First-principles data

Crystal & Space group & System & Theory & Lowest optical-branch frequency at the BZ center (negative for an imaginary mode) [cm-1] \\
\hline
Al4N3P & P3m1 & at p = 3 GPa & GGA-PBEsol & 94.69 \\